Calculated properties

Compound  Theory  Remark  Result
chlorine substituting for oxygen in amorphous InGaZnO4 with a low density of 5.24 g/cm³  HISS  a learned potential made the glass; not checked against measurements; only 4 of 8 sites gave a value; a lower hop is often missed; one hop doesn't show how mobile it is; the sites that gave a value needn't be typical  spread (standard deviation) across sites of the lowest one-hop diffusion barrier of Cl, charge +1 1.06 eV
interstitial F in a non-crystalline In-Ga-Zn mixed oxide (In:Ga:Zn = 1:4:1 by moles of metal)  HSE06  a learned potential made the glass; not checked against measurements; a lower hop is often missed; one hop doesn't show how mobile it is  spread (standard deviation) across sites of the lowest one-hop diffusion barrier of F, charge -1 0.45 eV